Simulation summary

With vdW-DF3-opt1, we obtain for CdHgTl₂Cl₂ (P4̄m2) (remark: doubtful: it includes the strain energy of another functional's geometry) an excess enthalpy over a mechanical mixture of P4/nmm HgTlCl and P4/nmm CdTlCl of -5.797 meV per atom.